Simulation summary

amorphous phase of InGaZnO4 (270 K/ps quench), O atom (bonded to 2 Ga and 2 Zn; 2.70 Å from the defect) at an O vacancy holding one H (charge +1; as H on metal; the missing O was bonded to 1 In and 3 Zn; nearest metals Zn at 1.9 Å, Zn at 1.9 Å, Zn at 2.3 Å, In at 2.4 Å and Ga at 3.6 Å); LAK on r2SCAN geometries (remark: such values missed their lab check; a learned potential made the glass); quadrupole coupling C_Q of ¹⁷O -2.42 MHz